First-principles data

HSE06 gives PbTi2O5 (space group C2, #5) (cell parameters taken from BaTi2O5) a calculated band gap of 3.80 eV. WC gives La2YFe3Si6 (space group C2/m) a volume of 17.3 Å³ per atom. r2SCAN predicts that BaIr (space group R-3m, #166) has a volume of 37.8 Å³ per atom. r2SCAN gives Cs2LiRhBr6 (space group P-3m1) (remark: doubtful) an electron effective mass of 1.38 electron masses. r2SCAN gives CdYAuGa (space group F-43m, #216) a volume of 20.5 Å³ per atom. WC predicts that BaSrTe2 (space group P4/mmm) (-1% uniaxial strain along [001]) has an energy relative to the unstrained cell of 1.056 meV/atom and a uniaxial stress, positive in tension of -0.907 GPa. PBEsol predicts that HfTaC2 (space group P4/mmm, #123) has a lattice constant a of 3.196 Å, a lattice constant c of 4.509 Å, a density of 13.83 g/cm³ and a mean distance to the nearest neighbour of 2.255 Å. As measured, Ta0.5Hf0.5C (alloy, rock salt, Fm-3m) has a density of 13.6 g/cm³ (X-ray diffraction). HSE06 predicts that zinc-blende ZnS (space group F-43m, #216) (+1.6% biaxial strain parallel to (110), zero out-of-plane strain) has a calculated band gap of 3.11 eV. In experiments on unstrained ZnS (cubic, F-43m), the band gap is 3.8 eV (single crystal). SevenNet-l3i5 (machine-learned potential) gives VTaMoRu (space group P4mm, #99) an elastic constant C44 of 60.87 GPa, a Poisson's ratio (Hill average) of 0.397, a longitudinal speed of sound in a polycrystal of 5.400 km/s, a transverse speed of sound in a polycrystal of 2.236 km/s and an elastic Debye temperature of 302.5 K. PBEsol gives Mg2CdZn2O5 (space group R-3m, #166) (+0.75% [1-100] uniaxial strain) (remark: without LO-TO splitting) a highest zone-center phonon of 597 cm⁻¹. OFR2 predicts that ZrTaW2Si2 (space group Fmm2) has a calculated band gap of 0.00 eV. HSE12s gives Y2VAu3 (space group R-3m) a volume of 21.2 Å³ per atom.